We ran r2SCAN, from the elastic constants on rhombohedral Be2GeO4 (space group R-3, rhombohedral) and found that its polycrystalline P-wave velocity VP is 8.66 km s⁻¹, its polycrystalline transverse sound velocity is 4.74 km s⁻¹ and its ΘD (elastic) is 742 K.
When orthorhombic Hf2BeB3 (space group Pmm2, orthorhombic) is calculated with DFT-r2SCAN, the net magnetic moment μ is 0.0 Bohr magnetons per atom.